First-principles data

vacuum-separated Hf0.5Zr0.5O2 (111) slab containing 6 cation planes and constructed from the non-centrosymmetric orthorhombic structure (space group Pca2_1), polar axis c, Hf and Zr in alternate planes, 1×2 cell, with 2 × (OH⁻ added on the positive face and H⁺ added on the negative face), doped with 1 Si for Hf per 91 Å² cell, dopants in the outermost cation layer at the polarization's negative face; LDA on r2SCAN+rVV10 geometries (remark: the same calculation in r2SCAN+rVV10 missed its lab check); E_seg(Si) relative to a mid-film site (negative means segregation is preferred) -1.265 eV per Si